The band of the O-H stretch of hydrogen-bonded OH bonded to Si (the highest in wavenumber of 3 such; one mode per cell) at the reacting site before the step O-H* + (O)2Hf(NEtMe)2* → (O)3Hf(NEtMe)* + HNEtMe (earlier: Hf(NEtMe)4 binds at O-H and loses NEtMe as HNEtMe, then the grafted group loses NEtMe as HNEtMe to another O-H) on amorphous SiO₂ with 4.1 OH/nm² (1.5 nm² cell) was studied in rev-vdW-DF2 (remark: such values missed their lab check in r2SCAN+rVV10; one small patch, and a learned potential made the glass), where its harmonic frequency ω equals 3480 cm^-1.